First-principles data

## ZrKO3 (C2/m)
TM results
energy of formation: -2.60 eV/atom

## Cu2LuO4 (I4_1/a)
HSE06 results
energy of formation: -1.66 eV/atom

## AuAg2Na3C6 (C2/m)
PET-MAD-S 1.6 (machine-learned potential) results
energy of formation: 0.26 eV/atom

## TaAlCaO5 (C2/c)
r2SCAN results
energy of formation: -3.32 eV/atom